[r²SCAN] ZnHg₃Cd₂Te₆ in Cm, (010) surface plane, 13.5 Å thin film (remark: doubtful: it includes the strain energy of another functional's geometry): surface energy γ = 0.2 J/m²